Task: estimate the PBEsol+D3 result for trigonal BeCl₂ (P-3m1, No. 164) ([1-100] axis strained by +1.6%, remaining dimensions unchanged).
Answer: theoretical band gap 5.7 eV

Task: estimate the LAK result for tetragonal WSe₃ (P4/ncc, No. 130).
Answer: hole mass (harmonic mean over directions) 0.893 m_e

Task: estimate the DFT (PBE) result for InAlO3 (Cm) (on the lattice of GaAlO3).
Answer: theoretical smallest direct gap 2.148 eV

Task: estimate the DFT (PBE) result for tetragonal YSc₂InN₄ (P4mm, No. 99) (under an applied pressure of 7.5 GPa).
Answer: mean electron mass 0.25 electron masses

Task: estimate the DFT (PBE) result for monoclinic CoNi₃Sn₄ (P2/m, No. 10).
Answer: volume 18 Å³ per atom

Q: What does r2SCAN meta-GGA give for trigonal SnGe₄Si (P3m1, No. 156) (-2.25% (11-20) biaxial strain)?
A: The volume is 23 Å³ per atom.

Q: What does DFT (PBE) give for monoclinic PbSi₂N₄ (Cc, No. 9)?
A: The mean electron mass is 0.23 electron masses.

Task: estimate the DFT (PBEsol) result for hexagonal Lu₃Mn₃Ga₂Si (P-6, No. 174) (spin-polarized, FM).
Answer: energy of formation -0.4 eV per atom